CsRbBa2I6 (space group Pmn21)
functional: PBEsol
volume: 46.7 Å^3/atom

kochkarite (PbBi4Te7) (space group P-3m1, No. 164), neutral Bi vacancy (site 2 of 2), 36-atom cell
functional: PBE+D3(BJ)
average outward movement of the atoms coordinating the defect site: -0.085 Å
maximum displacement of a host atom from its unrelaxed position: 0.225 Å

ScInN2, (11-20) film, about 7 Å thick
functional: RPBE
EA: 3.07 eV

AgIn (space group C2/m, No. 12), (100)-oriented surface, 9.8 Å film
functional: PBE
surface energy σ: 0.45 J/m^2

Sn3Si3CGe5 (space group P3m1, No. 156), P-for-Ge substitution (site 3 of 5), 1 in 15
functional: PBEsol
electronic DOS in a window of about ±0.4 eV centered on the Fermi energy: 0.189 states/eV per atom

omega-Hf, (0001)-oriented surface, 7.1 Å film
functional: LDA
vacuum work function: 3.48 eV
lab value: Hf (P63/mmc): work function = 3.9 eV (commercially pure, 0.2-3% Zr)

SrAgCoAs2 (space group P4/nmm, No. 129), (100)-oriented surface, 4.4 Å film
functional: vdW-DF-C09
remark: doubtful: it includes the strain energy of another functional's geometry
surface energy σ: 1.11 J/m^2

Ge3Si3P4As2 (space group Cm, No. 8)
functional: PBE+D3(BJ)
calculated band gap: 0.41 eV